AlGa2Ta (I4/mmm, #139) | r²SCAN | DOS at the Fermi level: 0.15 per eV per atom
Co4MnMo (F-43m, #216) | r²SCAN | imaginary part of the interband dielectric function at 0.5 eV: 116 | imaginary part of the interband dielectric function at 0.75 eV: 79 | imaginary part of the interband dielectric function at 1 eV: 64 | imaginary part of the interband dielectric function at 1.25 eV: 35 | imaginary part of the interband dielectric function at 1.5 eV: 27 | imaginary part of the interband dielectric function at 2 eV: 29